Calculated properties

CsCl-type LiMg | MEAM (force field) (remark: doubtful: the cell and its end members may not have kept one structure) | alloy formation energy referenced to the Im-3m phases of lithium and magnesium: -53.42 meV atom⁻¹